First-principles data

| Crystal | Functional | Shortest Y–Si bond distance between the central atom and a ligand [angstrom] | Longest center-to-ligand Y-Si distance [angstrom] | IAO charge on the central Y [e] | QTAIM atomic charge q(Y) at the central atom [e] | Separation of the two central atoms [angstrom] |
|---|---|---|---|---|---|---|
| gaseous [Y(SiH3)3]2 | PBE0-D3(BJ) | 2.891 | 2.986 | 0.86 | 1.78 | 3.176 |